a V_S–Cl complex near the a-HfO2/1L-WS2 interface (1.5 Å inside the WS2 monolayer, measured from interface 1) was studied in HSE06+D3(BJ) (remark: one site in one model), where its net spin moment (charge state 0) equals 1 μB, its length of the Cl atom's shortest bond, to W (charge state 0) equals 2.478 Å, its intrinsic atomic orbital (IAO) charge of the Cl atom (charge state 0) equals -0.19 e and its largest Hirshfeld spin of one atom, on W (charge state 0) equals 0.63 μB.